formula	system	method	remark	¹⁷O C_Q [MHz]
underdense amorphous InGaZnO4 of density 5.24 g/cm³	O atom (bonded to 2 In and 2 Zn; 3.37 Å from the defect) at an O vacancy holding two H (charge +2; as one H on metal and a hydroxyl; the missing O was bonded to 1 In, 1 Ga and 1 Zn; nearest metals Ga at 1.6 Å, Zn at 2.0 Å, Zn at 3.0 Å, In at 3.0 Å and In at 3.6 Å)	LAK on r²SCAN geometries	such values missed their lab check; a learned potential made the glass	-2.82